With r2SCAN, we obtain for ScZnGa$_{4}$ (#71) a NN Ga–Ga separation of 2.55 Å, a nearest-neighbour Zn–Ga distance of 2.85 Å and a nearest-neighbour Sc–Zn distance of 2.90 Å.
Calculations on CuMn$_{2}$F$_{9}$ (#12) with r²SCAN+U yield a nearest-neighbour Mn–F distance of 1.79 Å and a nearest-neighbour Cu–F distance of 1.86 Å.